Simulation summary

r²SCAN+rVV10 gives a freestanding (010)-oriented HfO₂ thin film 6 cation layers thick, cut from the ferroelectric orthorhombic Pca2_1 phase (polar axis c, with 1 × (3 O replaced by 2 N) on each face per 26 Å² cell) (remark: not checked against measurements; the bare film is only metastable) a reaction energy per 3 O replaced by 2 N in the bare film, consuming NH₃ and releasing H₂O (negative if favorable) of 5.198 eV and a shift in bulk-based ionization potential from the bare-slab value (averaged over both surfaces) of -0.29 eV.
r²SCAN+rVV10 gives a freestanding Hf₀.₅Zr₀.₅O₂ membrane with (112) faces and 8 cation layers, derived from the tetragonal P42/nmc polymorph (indexed on a 3.6 × 3.6 × 5.2 Å cell, Hf and Zr in alternate planes, with 1 NH3 taken up on each face per 37 Å² cell) (remark: not checked against measurements; it may have no barrier to the lower form; rough, as the bare film leaves this phase; only metastable) a total-energy change on adsorption per NH₃ added to the pristine slab (negative if stabilizing) of -1.285 eV.